Simulation summary

CsLaSTe (R3m, no. 160) was studied in DFT (PBEsol), where its lowest optical phonon frequency at Γ (imaginary shown as negative) equals 52.05 cm-1, its orientation-averaged phonon thermal conductivity at room temperature equals 1.602 W/m-K, its κ_lat ⊥ c at room temperature equals 1.854 W/m-K, its c-axis phonon thermal conductivity κph at room temperature equals 1.100 W/m-K and its directionally averaged lattice thermal conductivity at room temperature without isotope scattering equals 1.609 W/m-K.
Within r²SCAN+rVV10, ZrWSe4 (P2/m, no. 10) (on the lattice of ZrTiSe4) is found to have a lowest optical phonon frequency at Γ (imaginary shown as negative) of 42.08 cm-1.
InSbCl6 (P312, no. 149) was studied in HSE06+D3, where its lowest optical phonon frequency at Γ (imaginary shown as negative) equals 18.92 cm-1.
Within rVV10, Sn2Ge2S2TeSe (Pm, no. 6) is found to have a lowest optical phonon frequency at Γ (imaginary shown as negative) of 21.44 cm-1.
Within DFT (PBEsol), WCo2 (Immm, no. 71) is found to have a lowest optical phonon frequency at Γ (imaginary shown as negative) of 137.2 cm-1.
BaSrNb2O6 (Fm-3m, no. 225) (at 10 GPa) was studied in PET-OMat-S (machine-learned potential), where its lowest optical phonon frequency at Γ (imaginary shown as negative) equals 25.41 cm-1.
Within HSE06 hybrid DFT, Mg2CdZnS4 (Cm, no. 8) is found to have a lowest optical phonon frequency at Γ (imaginary shown as negative) of 56.98 cm-1.
CdHg2Zn2Se5 (I-4m2, no. 119) (+1% biaxial strain in the (001) plane) was studied in Stillinger-Weber (force field), where its lowest optical phonon frequency at Γ (imaginary shown as negative) equals 40.38 cm-1.
Within DFT (PBEsol), chalcopyrite ZnSiP2 (-2% uniaxial strain along [110]) is found to have a lowest optical phonon frequency at Γ (imaginary shown as negative) of 99.20 cm-1.
Within PET-OMAD-S (machine-learned potential), In4Al3P6As (R3m, no. 160) is found to have a lowest optical phonon frequency at Γ (imaginary shown as negative) of 32.81 cm-1.
Within GFN1-xTB (tight binding), ZrWS4 (P-6m2) (remark: doubtful: it relaxed to a cell whose proportions differ from the given one's by over 8%) is found to have a lowest optical phonon frequency at Γ (imaginary shown as negative) of 23.69 cm-1.
Hg3ZnSTe3 (R3m, no. 160) was studied in DFT (PBEsol), where its lowest optical phonon frequency at Γ (imaginary shown as negative) equals 15.12 cm-1.
Within DFT-LDA, AgAlCl3Br (P1, no. 1) is found to have a lowest optical phonon frequency at Γ (imaginary shown as negative) of 32.13 cm-1.
NaLiAu2F8 (C2/m, no. 12) (+1.2% biaxial strain in the (001) plane) was studied in HSE06 hybrid DFT, where its lowest optical phonon frequency at Γ (imaginary shown as negative) equals -94.20 cm-1.
Within PET-OMat-S (machine-learned potential), Rh2In3 (P-3m1, no. 164) is found to have a lowest optical phonon frequency at Γ (imaginary shown as negative) of 100.9 cm-1.
Cd5OTe4 (I-4m2) was studied in r2SCAN meta-GGA, where its lowest optical phonon frequency at Γ (imaginary shown as negative) equals 23.42 cm-1.
Within DFT (PBEsol), B1 InSe (+2% uniaxial strain along [001]) is found to have a lowest optical phonon frequency at Γ (imaginary shown as negative) of 70.56 cm-1.
NaAg4Br5 (I4/mmm) (-1.6% biaxial strain in the (001) plane) was studied in HSE06 hybrid DFT, where its lowest optical phonon frequency at Γ (imaginary shown as negative) equals 22.00 cm-1.
HfSnGe2O8 (Imm2, no. 44) was studied in r2SCAN meta-GGA, where its lowest optical phonon frequency at Γ (imaginary shown as negative) equals 68.20 cm-1.
ordered Sr0.5Ca0.5O (R-3m, no. 166) (-4.5% biaxial strain in the (11-20) plane) was studied in DFT (PBEsol), where its lowest optical phonon frequency at Γ (imaginary shown as negative) equals 146.5 cm-1, its orientation-averaged phonon thermal conductivity at room temperature equals 10.64 W/m-K, its κ_lat ⊥ c at room temperature equals 10.62 W/m-K, its c-axis phonon thermal conductivity κph at room temperature equals 10.68 W/m-K and its directionally averaged lattice thermal conductivity at room temperature without isotope scattering equals 10.72 W/m-K.
Sn2CuIn (P4/mmm, no. 123) was studied in DFT-LDA, where its lowest optical phonon frequency at Γ (imaginary shown as negative) equals -56.10 cm-1.
ordered CdS0.25Te0.75 (P3m1, no. 156) was studied in r2SCAN meta-GGA, where its lowest optical phonon frequency at Γ (imaginary shown as negative) equals 23.86 cm-1.
V3SnN (Pm-3m, no. 221) was studied in PET-MAD-S 1.6 (machine-learned potential), where its lowest optical phonon frequency at Γ (imaginary shown as negative) equals 150.8 cm-1.
Mg2SnS3O (Cm, no. 8) was studied in r2SCAN meta-GGA, where its lowest optical phonon frequency at Γ (imaginary shown as negative) equals 85.34 cm-1.
Within MACE-MPA-0 (machine-learned potential), HfAuCu4 (F-43m, no. 216) is found to have a lowest optical phonon frequency at Γ (imaginary shown as negative) of 82.83 cm-1.
Within r2SCAN meta-GGA, Ti2Si3C5 (P3m1, no. 156) is found to have a lowest optical phonon frequency at Γ (imaginary shown as negative) of 80.83 cm-1.
Within PET-OMAD-S (machine-learned potential), Y6AlGaSe4 (C2/m, no. 12) is found to have a lowest optical phonon frequency at Γ (imaginary shown as negative) of 66.99 cm-1.
Within r2SCAN meta-GGA, MoGe2C3 (P3m1, no. 156) (on the lattice of MoSi2C3) is found to have a lowest optical phonon frequency at Γ (imaginary shown as negative) of 89.31 cm-1.
Within DFT (PBEsol), K2CaSn2S4 (C2/m, no. 12) is found to have a lowest optical phonon frequency at Γ (imaginary shown as negative) of 47.76 cm-1.
CaAu2Ga3 (P6/mmm, no. 191) was studied in DFT (PBEsol), where its lowest optical phonon frequency at Γ (imaginary shown as negative) equals -28.92 cm-1.
Within r2SCAN meta-GGA, TaPdGeSi (Pmn21) is found to have a lowest optical phonon frequency at Γ (imaginary shown as negative) of 69.87 cm-1.
Cs2KRuH6 (Fm-3m) was studied in DFT (PBEsol), where its lowest optical phonon frequency at Γ (imaginary shown as negative) equals 66.15 cm-1.